Relaxed structures from a DFT study of one H2 molecule on free-standing monolayer 1H-MoS2 with two neighbouring S vacancies in the upper face

They can include metastable forms, forms that only their symmetry keeps from distorting, and reference structures, such as a clean host or a free molecule. Many lattices were held, and may come from another functional. Learned potentials proposed many of the starting structures, and made any amorphous part.

A sheet (2 H, 27 Mo and 52 S atoms), relaxed in r2SCAN+rVV10:
81
Lattice="14.2902 8.2505 0 -14.2902 8.2505 0 0 0 17" pbc="T T F"
S -0.835 1.368 5.661
S 2.372 1.376 5.731
S 11.947 6.904 5.746
S 0.762 15.105 5.661
S -5.57 4.129 5.84
S -2.416 4.122 5.774
S 0.798 4.122 5.76
S -10.327 6.892 5.76
S -7.157 6.891 5.848
S -3.987 6.888 5.85
S -0.806 6.89 5.824
S 2.384 6.867 5.847
S 0.786 9.623 5.838
S 3.967 9.614 5.849
S 10.318 9.646 5.79
S -0.782 12.373 5.789
S 2.357 12.359 5.774
S 5.558 12.368 5.825
S 3.967 4.108 5.86
S 7.141 4.131 5.875
S 5.559 6.866 5.872
S 8.745 6.883 5.852
S -8.755 9.642 5.86
S -5.571 9.641 5.872
S -2.391 9.639 5.851
S 7.146 9.621 5.852
S -3.963 12.392 5.851
Mo 0.71 2.228 7.232
Mo -12.011 7.762 7.234
Mo 13.569 7.841 7.205
Mo -2.331 2.274 7.285
Mo -0.805 5.009 7.334
Mo 3.93 13.31 7.334
Mo 0.798 13.355 7.285
Mo 3.903 2.261 7.397
Mo -7.161 5.049 7.396
Mo -3.972 5.034 7.388
Mo 2.359 5.012 7.387
Mo 5.544 5.032 7.431
Mo 8.751 5.059 7.418
Mo -8.776 7.797 7.387
Mo -5.572 7.798 7.418
Mo -2.387 7.795 7.401
Mo 0.786 7.785 7.394
Mo 3.961 7.787 7.418
Mo 7.159 7.796 7.419
Mo 10.387 7.826 7.358
Mo -7.166 10.547 7.43
Mo 5.552 10.546 7.402
Mo 8.748 10.547 7.394
Mo -3.965 10.563 7.418
Mo -0.788 10.563 7.393
Mo 2.368 10.555 7.387
Mo -2.326 13.343 7.357
S 2.127 1.236 8.86
S 0.723 3.999 8.869
S -2.338 4.053 8.896
S -0.799 6.831 8.93
S -10.47 6.888 8.87
S 12.112 6.999 8.863
S 10.43 9.638 8.907
S 5.51 12.403 8.931
S -0.735 12.473 8.905
S 2.335 12.46 8.895
S -5.56 4.128 8.953
S 3.919 4.089 8.966
S 7.151 4.135 8.984
S 2.357 6.847 8.958
S -7.188 6.879 8.959
S -3.969 6.863 8.961
S 5.558 6.878 8.98
S 8.801 6.91 8.951
S -8.795 9.612 8.965
S -5.561 9.636 8.979
S -2.37 9.64 8.963
S 0.79 9.631 8.951
S 3.953 9.642 8.961
S 7.158 9.638 8.964
S -3.911 12.427 8.951
H -0.537 1.507 10.852
H -1.091 1.414 11.339

A sheet (2 H, 27 Mo and 52 S atoms, net moment 2 μB), relaxed in r2SCAN+rVV10:
81
Lattice="14.2902 8.2505 0 -14.2902 8.2505 0 0 0 17" pbc="T T F"
S 0.773 15.112 6.849
S -0.817 1.364 6.851
S 2.4 1.386 6.902
S 0.8 4.121 6.95
S -10.321 6.882 6.949
S -5.563 4.125 7.012
S -2.401 4.138 6.952
S 3.975 4.116 7.023
S 7.152 4.129 7.039
S -7.148 6.884 7.016
S -3.979 6.883 7.022
S -0.799 6.883 7.003
S 2.388 6.868 7.017
S 5.565 6.869 7.038
S 8.75 6.881 7.027
S 11.947 6.897 6.956
S -8.738 9.635 7.022
S -5.559 9.635 7.037
S -2.386 9.629 7.024
S 0.792 9.62 7.011
S 3.972 9.613 7.022
S 7.147 9.619 7.025
S 10.303 9.628 6.966
S -3.957 12.388 7.027
S -0.801 12.359 6.965
S 2.383 12.352 6.95
S 5.562 12.367 7.002
Mo 0.767 2.216 8.426
Mo -11.987 7.807 8.425
Mo 13.562 7.83 8.434
Mo -2.36 2.28 8.458
Mo -0.802 5.011 8.521
Mo 10.378 7.819 8.548
Mo -2.33 13.328 8.547
Mo 0.795 13.317 8.456
Mo 3.939 13.301 8.52
Mo 3.924 2.265 8.564
Mo -7.153 5.045 8.569
Mo -3.965 5.032 8.562
Mo 2.368 5.017 8.558
Mo 5.555 5.032 8.594
Mo 8.752 5.053 8.591
Mo -8.761 7.793 8.557
Mo -5.565 7.794 8.587
Mo -2.382 7.79 8.576
Mo 0.792 7.783 8.569
Mo 3.967 7.784 8.587
Mo 7.161 7.794 8.59
Mo -7.155 10.545 8.593
Mo 5.556 10.543 8.576
Mo 8.747 10.542 8.569
Mo -3.96 10.555 8.589
Mo -0.787 10.554 8.567
Mo 2.375 10.551 8.561
H -0.842 1.437 9.397
H 0.824 15.053 9.396
S 0.753 4.01 10.048
S -10.441 6.897 10.047
S 2.228 1.286 10.074
S -5.555 4.125 10.126
S -2.348 4.058 10.08
S 3.937 4.096 10.13
S -0.792 6.834 10.11
S 2.366 6.848 10.13
S -7.177 6.876 10.13
S -3.966 6.861 10.134
S 5.562 6.873 10.148
S 8.79 6.9 10.13
S 12.077 6.972 10.073
S -8.774 9.611 10.13
S -5.557 9.631 10.147
S -2.367 9.633 10.138
S 0.795 9.628 10.125
S 3.958 9.636 10.134
S 7.159 9.635 10.138
S 10.408 9.64 10.093
S -3.92 12.413 10.13
S -0.737 12.444 10.092
S 2.341 12.438 10.079
S 5.522 12.398 10.11
S 7.153 4.129 10.151

A sheet (2 H, 27 Mo and 52 S atoms), relaxed in r2SCAN+rVV10:
81
Lattice="14.2902 8.2505 0 -14.2902 8.2505 0 0 0 17" pbc="T T F"
S -0.826 1.366 5.506
S 0.769 15.104 5.507
S 2.38 1.375 5.574
S -2.407 4.12 5.617
S 0.807 4.12 5.603
S -10.32 6.891 5.603
S 11.955 6.903 5.59
S 10.326 9.645 5.633
S -0.775 12.372 5.633
S 2.363 12.358 5.618
S -5.562 4.127 5.682
S 3.975 4.107 5.702
S 7.15 4.129 5.718
S -7.149 6.889 5.69
S -3.979 6.886 5.692
S -0.798 6.888 5.667
S 2.391 6.866 5.69
S 5.567 6.865 5.714
S 8.752 6.881 5.695
S -8.746 9.64 5.702
S -5.562 9.64 5.714
S -2.384 9.638 5.694
S 0.793 9.622 5.682
S 3.973 9.614 5.692
S 7.154 9.619 5.694
S -3.956 12.39 5.695
S 5.566 12.367 5.667
Mo 0.719 2.228 7.078
Mo -2.323 2.272 7.129
Mo -12.002 7.761 7.078
Mo 13.575 7.839 7.051
Mo 0.805 13.354 7.129
Mo 3.913 2.26 7.238
Mo -7.153 5.047 7.237
Mo -3.964 5.032 7.23
Mo -0.797 5.007 7.177
Mo 2.367 5.011 7.229
Mo -8.768 7.796 7.229
Mo -2.38 7.794 7.244
Mo 0.794 7.784 7.237
Mo 10.394 7.823 7.201
Mo 5.559 10.545 7.244
Mo 8.756 10.545 7.237
Mo -0.781 10.562 7.237
Mo 2.375 10.554 7.23
Mo -2.319 13.341 7.201
Mo 3.937 13.309 7.177
Mo 5.552 5.031 7.273
Mo 8.758 5.057 7.262
Mo -5.564 7.796 7.26
Mo 3.969 7.785 7.26
Mo 7.167 7.795 7.261
Mo -7.158 10.545 7.273
Mo -3.957 10.561 7.261
S 2.142 1.238 8.701
S 0.732 3.998 8.713
S -2.33 4.052 8.739
S -10.462 6.887 8.713
S 12.116 6.996 8.706
S 10.437 9.636 8.75
S 2.343 12.458 8.739
S -5.552 4.127 8.795
S 3.928 4.088 8.808
S 7.157 4.133 8.826
S -0.792 6.83 8.773
S 2.365 6.845 8.801
S -7.181 6.877 8.801
S -3.961 6.862 8.803
S 5.565 6.876 8.822
S 8.807 6.908 8.795
S -8.787 9.61 8.808
S -5.554 9.633 8.822
S -2.363 9.638 8.806
S 0.797 9.63 8.795
S 3.961 9.641 8.803
S 7.165 9.637 8.806
S -3.905 12.425 8.795
S 5.518 12.402 8.773
S -0.728 12.473 8.75
H -14.021 8.218 10.858
H 14.179 8.287 11.494

A sheet (2 H, 27 Mo and 52 S atoms), relaxed in r2SCAN+rVV10:
81
Lattice="14.2902 8.2505 0 -14.2902 8.2505 0 0 0 17" pbc="T T F"
S -0.83 1.37 5.622
S 0.766 15.109 5.621
S 2.376 1.379 5.688
S -2.41 4.123 5.732
S 0.803 4.124 5.717
S -10.323 6.895 5.716
S 11.952 6.908 5.705
S 10.323 9.649 5.748
S -0.778 12.377 5.747
S 2.36 12.362 5.731
S -5.565 4.132 5.796
S 3.971 4.112 5.815
S 7.147 4.134 5.831
S -7.152 6.893 5.803
S -3.982 6.89 5.805
S -0.801 6.892 5.781
S 2.388 6.871 5.803
S 5.564 6.87 5.828
S 8.749 6.886 5.808
S -8.75 9.645 5.815
S -5.565 9.644 5.827
S -2.387 9.642 5.807
S 0.789 9.627 5.795
S 3.971 9.618 5.805
S 7.151 9.624 5.808
S -3.958 12.395 5.808
S 5.563 12.372 5.781
Mo 0.716 2.232 7.192
Mo -2.327 2.277 7.245
Mo -12.005 7.765 7.191
Mo 13.573 7.843 7.166
Mo 0.803 13.359 7.243
Mo -3.967 5.036 7.344
Mo -0.8 5.011 7.291
Mo 2.364 5.016 7.343
Mo -8.771 7.8 7.342
Mo 10.39 7.828 7.316
Mo 2.372 10.558 7.343
Mo -2.322 13.345 7.315
Mo 3.934 13.313 7.291
Mo 3.91 2.265 7.351
Mo 5.549 5.035 7.386
Mo -7.156 5.052 7.351
Mo 8.755 5.062 7.375
Mo -5.567 7.8 7.373
Mo -2.383 7.798 7.358
Mo 0.791 7.789 7.351
Mo 3.966 7.79 7.373
Mo 7.163 7.799 7.375
Mo -7.162 10.549 7.385
Mo 5.556 10.549 7.358
Mo 8.752 10.55 7.351
Mo -3.961 10.565 7.374
Mo -0.784 10.566 7.35
S 2.138 1.242 8.815
S 0.73 4.003 8.827
S -10.465 6.891 8.827
S 12.113 7 8.821
S -5.556 4.132 8.908
S -2.333 4.057 8.854
S 3.925 4.092 8.921
S 7.154 4.137 8.939
S -0.795 6.834 8.887
S 2.362 6.85 8.914
S -7.183 6.882 8.914
S -3.965 6.867 8.917
S 5.562 6.88 8.935
S 8.803 6.912 8.908
S -8.79 9.614 8.921
S -5.557 9.638 8.935
S -2.365 9.642 8.92
S 0.794 9.634 8.907
S 3.958 9.646 8.917
S 7.161 9.642 8.92
S 10.433 9.64 8.865
S -3.908 12.429 8.908
S 5.515 12.406 8.887
S -0.73 12.477 8.863
S 2.34 12.463 8.852
H -13.823 8.321 11.189
H -0.062 16.083 11.38
